Compound  Symmetry  Case  Theory  Scalar surface stress ½ Tr f (positive if tensile) [N/m]
Mn2As  P4/nmm  (100) surface, ending in Mn2As over Mn2As  r2SCAN meta-GGA  1.3
cubic BaBiO3  Fm-3m  (211) surface, ending in half a plane of O over BaBiO  r2SCAN meta-GGA  0.9
ordered Sn0.2Ge0.8Te (001) surface  Immm, orthorhombic  terminated by a half-occupied layer of SnTe over Ge  r2SCAN+rVV10  0.1
VRhZn (101) surface  P4/nmm, tetragonal  terminated by VZn over 2 Rh  r2SCAN meta-GGA  3.1
Y2RuZn (102) surface  P4/mmm, tetragonal  terminated by Y over RuZn  r2SCAN meta-GGA  1.4
rock-salt LaSb  Fm-3m  (100) surface, ending in LaSb over LaSb  r2SCAN+rVV10  0.8
Mg2Cu3Si (10-11) surface  P63/mmc, hexagonal  terminated by a half-occupied layer of Si over MgCu  r2SCAN meta-GGA  0.9
Ca6Ga2O (010) surface  P21/c, monoclinic  terminated by Ca over Ca and Ga  r2SCAN meta-GGA  0.7
AgCd2InSe4 (101) surface  I-42m, tetragonal  terminated by a half-occupied layer of Ag over Se  r2SCAN+rVV10  0.0
YBiO4  C2/c  (110) surface, ending in O over Y  r2SCAN meta-GGA  0.7
Sr2Ge3O8 (100) surface  C2/m, monoclinic  terminated by Sr over O  r2SCAN meta-GGA  -0.1
C9H7AgBF4N7 (001) surface  P21/m, monoclinic  terminated by 2 F over B  r2SCAN+rVV10  0.0
Ag7ZnF12 (11-20) surface  R-3, rhombohedral  terminated by F over Ag  r2SCAN meta-GGA  0.0
K3BS3 (100) surface  P21/c, monoclinic  terminated by K over S  r2SCAN+rVV10  0.5
Y5Zn4Al  P4/mmm  (110) surface, ending in Y5Zn4Al over Y5Zn4Al  r2SCAN meta-GGA  1.0
ZrSe5 (021) surface  Cmcm, orthorhombic  terminated by a half-occupied layer of Se over Se  r2SCAN+rVV10  0.3